Pd2Si (palladium silicide) [P-62m, hexagonal], stoichiometric compound by PBEsol + transition-state theory with r²SCAN vibrations (remark: the same calculation in r2SCAN missed its lab check on diffusion in compounds; the vibrations may not be converged with the k-points; a lower path may exist; may depend on the cell's size; the crystal distorts easily, so it may depend on the cell; may be far off, as the crystal is nearly unstable) => log10 of the net-transport (not tracer) diffusivity of whole formula units in cm²/s at 100 °C (in the basal plane) -50.9, log10 of the net-transport (not tracer) diffusivity of whole formula units in cm²/s at 300 °C (in the basal plane) -34.5, log10 of the net-transport (not tracer) diffusivity of whole formula units in cm²/s at 400 °C (in the basal plane) -29.8
CoSi2 [Fm-3m], 0.2 at.% excess Co by PBEsol + transition-state theory with r²SCAN vibrations (remark: the same calculation in r2SCAN missed its lab check on diffusion in compounds; the vibrations may not be converged with the k-points; a lower path may exist) => log10 of the net-transport (not tracer) diffusivity of whole formula units in cm²/s at 100 °C -54.0, log10 of the net-transport (not tracer) diffusivity of whole formula units in cm²/s at 300 °C -35.3, log10 of the net-transport (not tracer) diffusivity of whole formula units in cm²/s at 400 °C -30.2